formula, space group, theory, result
Cu2InGa2, P6_3/mmc, r2SCAN, imaginary part of the interband dielectric function at 3 eV 8.1; imaginary part of the interband dielectric function at 5 eV 5.1
YTiAs, P4/nmm, r2SCAN, imaginary part of the interband dielectric function at 0.5 eV 24; imaginary part of the interband dielectric function at 0.75 eV 24; imaginary part of the interband dielectric function at 1 eV 20; imaginary part of the interband dielectric function at 1.25 eV 22; imaginary part of the interband dielectric function at 1.5 eV 18; imaginary part of the interband dielectric function at 2 eV 12
BaSrAu, P3m1, r²SCAN+rVV10, imaginary part of the interband dielectric function at 3 eV 1.6; imaginary part of the interband dielectric function at 5 eV 3.4
In3Sn, P4/mmm, r2SCAN, imaginary part of the interband dielectric function at 3 eV 5.6; imaginary part of the interband dielectric function at 5 eV 1.1
CaGaSn, P3m1, r2SCAN, imaginary part of the interband dielectric function at 3 eV 18; imaginary part of the interband dielectric function at 5 eV 6.4
Hg3SeS2, Cmc2_1, r²SCAN+rVV10, imaginary part of the interband dielectric function at 3 eV 5.2; imaginary part of the interband dielectric function at 5 eV 4.8
BaSr2Zn3, P4/mmm, r2SCAN, imaginary part of the interband dielectric function at 0.5 eV 62; imaginary part of the interband dielectric function at 0.75 eV 46; imaginary part of the interband dielectric function at 1 eV 24; imaginary part of the interband dielectric function at 1.25 eV 14; imaginary part of the interband dielectric function at 1.5 eV 11; imaginary part of the interband dielectric function at 2 eV 11
Mg2PdCuGa4, Amm2, r2SCAN, imaginary part of the interband dielectric function at 3 eV 18; imaginary part of the interband dielectric function at 5 eV 4.9
HfZr3Sn2N2, P3m1, r2SCAN, imaginary part of the interband dielectric function at 3 eV 13; imaginary part of the interband dielectric function at 5 eV 7.9
Zn2In3Ga7, P2/m, r2SCAN, imaginary part of the interband dielectric function at 3 eV 8.7; imaginary part of the interband dielectric function at 5 eV 1.9
BaPdIn4, Pmma, r2SCAN, imaginary part of the interband dielectric function at 3 eV 10; imaginary part of the interband dielectric function at 5 eV 4.7
Ta5W4Ir, P4/mmm, r2SCAN, imaginary part of the interband dielectric function at 0.5 eV 103; imaginary part of the interband dielectric function at 0.75 eV 72; imaginary part of the interband dielectric function at 1 eV 56; imaginary part of the interband dielectric function at 1.25 eV 43; imaginary part of the interband dielectric function at 1.5 eV 27; imaginary part of the interband dielectric function at 2 eV 20